Calculated properties

We ran r²SCAN+rVV10 on GaN(0001) with 0.75 ML F (relative to top-layer Ga) and 5.7 HF nm⁻² adsorbed (1.05 nm² surface cell) (remark: a rebuilt layer, which a real surface needn't reach; the polar slab has an unscreened field) and found that its q_F from Bader analysis before modification, averaged over surface F that will bond to 1 added H is -0.76 e, its mean atoms-in-molecules (AIM) Bader charge after the modification for surface F having 1 added H in its coordination shell is -0.74 e, its starting mean length of the surviving F–Ga back bonds at surface F to which 1 added H will be bonded is 1.956 Å and its mean d(F–Ga) of intact back bonds, post-modification, surface F with 1 added H is 1.930 Å.
When OH adsorbed on Mo(110) precovered with 2.3 (EtCp) per nm² (1.75 nm² cell) is calculated with rev-vdW-DF2 (remark: this method missed its lab check on clean surfaces; the clean surface's cell may differ in width), the change in E_ads with respect to the pristine surface (positive = less strongly bound) is 0.23 eV.
We ran r²SCAN+rVV10 on a gain peak (mostly the antisymmetric C-H stretch of CH3 bonded to Si) in the infrared difference spectrum (after less before, reacting groups only, field normal to the surface, 20 cm-1 line width) of the step O-H* + SiMe3(NMe2) → O-SiMe3* + HNMe2 on Si0.5Ge0.5(100), with OH on each dimer's Si and H on its Ge, on alternate sides of the row (1.2 nm² cell) (remark: one random arrangement of the alloy; the product may have lower forms) and found that its band position (harmonic approximation) is 3076 cm⁻¹.
When aluminum-site beryllium (Be_Al) in alpha-alumina in R-3c, #167 (charge +2, spin 3/2, about C3 symmetry, nucleus: Al with 6 O at 1.85 to 1.97 Å, 1.92 Å from the atom with the most spin, mean of 3 alike) is calculated with HSE06, the atomic spin population (Voronoi partitioning) is -0.005 electrons, the PAW-sphere s spin population of the atom is -0.002 electrons, the p-projected spin magnetization within the atom's PAW sphere is -0.004 electrons and the N_d↑ − N_d↓ in the atom's PAW sphere is -0.001 electrons.